compound  symmetry  theory  remark  total magnetic moment per atom [μ_B/atom]
Pt3Pr5  P63/mcm  r²SCAN  4f moments left out  0.00